{"formula": "gaseous Nb(OH)2", "case": "name: dihydroxoniobium", "xc": "ωB97M-V//ωB97X-D3(BJ)", "Nb-centred 5s character of the orbital holding the additional electron in the structurally relaxed anion [%]": 75, "Nb-centred 4d character of the orbital holding the additional electron in the structurally relaxed anion [%]": 21, "fraction of the relaxed anion's excess-electron orbital outside the occupied free-atom shells [%]": 5, "root-mean-square radius of the excess electron's orbital at the optimized anion geometry [Å]": 2.8}
{"formula": "gaseous NbMe", "case": "name: methylniobium", "xc": "ωB97M-V//ωB97X-D3(BJ)", "remark": "a ground state's spin is unsure", "Nb-centred 5s character of the orbital holding the additional electron in the structurally relaxed anion [%]": 83, "Nb-centred 4d character of the orbital holding the additional electron in the structurally relaxed anion [%]": 6, "fraction of the relaxed anion's excess-electron orbital outside the occupied free-atom shells [%]": 9, "root-mean-square radius of the excess electron's orbital at the optimized anion geometry [Å]": 2.9}